Simulation summary

Within DFT (r2SCAN), a (0001)-oriented surface of hexagonal Mg2PtAl in P6_3/mmc is found to have a WF of 3.1 eV. triclinic NaCu5Br12 in P-1 was studied in r²SCAN+rVV10, where its crystallographic density Dx equals 4.66 g cm⁻³, its decomposition energy ΔEd (compound minus competing phases) equals 37 meV atom⁻¹ and its cohesion energy equals 2.70 eV/atom. Within r²SCAN+rVV10, cubic BaPtGe in P2_13 is found to have a crystallographic density Dx of 8.71 g cm⁻³, a decomposition energy ΔEd (compound minus competing phases) of -177 meV atom⁻¹, a cohesion energy of 5.13 eV/atom and an electronic density of states at the Fermi level N(EF) of 0.20 per eV per atom. Within r²SCAN+rVV10, tetragonal ordered CdTe0.25Se0.25S0.5 in I-42m is found to have a cell volume per atom of 28 Å³/atom. Within hybrid DFT (HSE06), GaBO3 in P3121 is found to have a calculated VBM–CBM gap of 5.8 eV. Within r²SCAN+rVV10, neutral V_Mg in trigonal ordered Mg0.8Cd0.2Se in P3m1 (remark: unsure) is found to have a total magnetic moment change ΔM upon vacancy formation of 0.00 Bohr magnetons. Within a learned potential, on slabs that it relaxed and DFT didn't, orthorhombic SrNi2Ga2 in Fddd is found to have an area-weighted surface energy of the Wulff shape (MLIP-relaxed slabs, no DFT relaxation) of 1.12 J/m², an area fraction of the dominant facet family in the Wulff shape (MLIP-relaxed slabs, no DFT relaxation) of 40 %, a flatness of the Wulff polyhedron based on surface slabs relaxed only with a machine-learned force field of 1.287, an elongation of the Wulff construction from slabs optimized with a machine learning interatomic potential but not with DFT of 1.13 and a sphericity of the equilibrium crystal shape from slabs relaxed with a machine-learning potential rather than DFT of 0.95. monoclinic ordered CuIn0.875Ga0.125SeS in C2 was studied in r²SCANh, where its cell volume per atom equals 22 Å³/atom. Within DFT (r2SCAN), monoclinic BiIn8Ga16Al7O48 in C2 is found to have an electron effective mass in the lightest direction of 0.37 m₀, an electron effective mass in the heaviest direction of 0.40 m₀, an energy of the next band above the CBM at the same k-point, relative to the CBM of 2.18 eV, a minimum CB to CB+1 separation ΔE_min around the CBM of 1.85 eV, an energy separation between the CBM and the opposite-spin conduction band edge of 0.00 eV and a hole effective mass in the lightest direction of 3.78 m₀. CaHg3Te4 in P-43m was studied in r²SCAN+rVV10, where its cell volume per atom equals 37 Å³/atom. Within DFT (r2SCAN), the (10-10) surface of BaSn3 in P63/mmc (remark: on (10−10), O next to Ba, H to Sn) is found to have a kinetic barrier to dissociation of surface-bound H2O with the r2SCAN meta-GGA of 1.04 eV, a r2SCAN activation energy for H2O dissociation from the gas phase of 0.45 eV and an energy of the H2O dissociation transition state with the r2SCAN functional of 0.45 eV. Within DFT (r2SCAN), a (12-32)-oriented surface of rhombohedral Zr2IrAl3 in R-3m is found to have a surface formation energy of 2.1 J/m².